{"formula": "gaseous VCl3(OSiMe3)⁻", "case": "triplet, anion of: trichloro(trimethylsiloxo)vanadium", "xc": "ωB97X-D3(BJ)", "Hirshfeld charge on V [e]": 0.31, "Hirshfeld q_min(Cl) [e]": -0.33, "Hirshfeld charge of the most positive chlorine atom [e]": -0.30, "Hirshfeld charge on the trimethylsiloxo ligand [e]": -0.36, "spin population (Hirshfeld) of the vanadium atom": 1.80, "Hirshfeld ρ_s per Cl atom": 0.05}